DFT results

Cs1 Ge3 P3 [Pmc21] / PBEsol (remark: doubtful: it includes the strain energy of another functional's geometry) / E_form: -0.2 eV/atom
Al1 In1 O6 Zn3 [R3m], at 10 GPa / PBEsol / lattice constant a: 3.220 angstrom / unit cell dimension c: 41.11 angstrom / density ρ: 5.857 g/cc / mean distance to the closest neighbouring atom: 1.936 angstrom
ordered PtGe0.25Si0.75 [Pm] / PET-OMAD-S (machine-learned potential) / volume: 15 Å^3/atom
C2 Ta1 W1 [R-3m] / LDA / DOS near E_F (about ±0.2 eV): 0.373 states/eV per atom / mean carrier speed at the Fermi energy: 7.528 10⁵ m/s
In1 O9 P3 [Cc], -1.5% biaxial strain in the (001) plane / PBE / energy relative to the unstrained structure: 2.660 meV atom⁻¹ / average in-plane stress (tensile positive): -1.750 GPa
Hf3Ti2MoN6 [Pm], -0.8% biaxial strain in the (010) plane / PBEsol / DOS near E_F (about ±0.4 eV): 0.371 states/eV per atom / energy relative to the unstrained structure: 2.410 meV atom⁻¹ / average in-plane stress (tensile positive): -4.515 GPa
B6 Mn2 Ti1 [R-3m] / PBE / DOS near E_F (about ±0.2 eV): 0.428 states/eV per atom / spin polarization near the Fermi level: 3.17 % / max. atomic spin moment m_s: 2.053 μB
Ca3 Ge1 S1 [Imma] / r2SCAN+SOC (remark: doubtful: it includes the strain energy of another functional's geometry) / E_form: -1.3 eV/atom